DFT results

[r²SCAN+rVV10] Ba2BiInTe5 (Cmc21, no. 36): shear modulus = 17 GPa, Young's modulus = 44 GPa
[r2SCAN] Rb2CuTaS4 (Fddd, no. 70): shear modulus = 9 GPa, Young's modulus = 24 GPa
[r2SCAN] Cs2PbF6 (Fm-3m, no. 225): shear modulus = 5 GPa, Young's modulus = 14 GPa
[r²SCAN+rVV10] NaSi2B12O5 (C2/m, no. 12): shear modulus = 60.3 GPa, Young's modulus = 158 GPa
[r2SCAN] TaCrSi (Pnma, no. 62): shear modulus = 128 GPa, Young's modulus = 312 GPa
[r2SCAN] LuZnAl (P63mc): shear modulus = 68.6 GPa, Young's modulus = 161 GPa
[PBE] beta-silicon carbide: shear modulus = 186 GPa, Young's modulus = 432 GPa [experiment: shear modulus = 168.3 GPa (β, cubic), Young's modulus = 450 GPa (polycrystal, CVD, average of commercial grades)]
[r2SCAN] TcBe2 (P63/mmc, no. 194): shear modulus = 169 GPa, Young's modulus = 405 GPa
[r2SCAN] MgVReO7 (P21, no. 4): shear modulus = 10.2 GPa, Young's modulus = 26 GPa
[r2SCAN] YbMgS2 (P4/mmm, no. 123): shear modulus = 49 GPa, Young's modulus = 120 GPa
[r2SCAN] aluminum selenide (Cc, no. 9): shear modulus = 23 GPa, Young's modulus = 56 GPa
[r2SCAN] Y2Ni2Sn (P4/mbm, no. 127), no spin: shear modulus = 39 GPa, Young's modulus = 102 GPa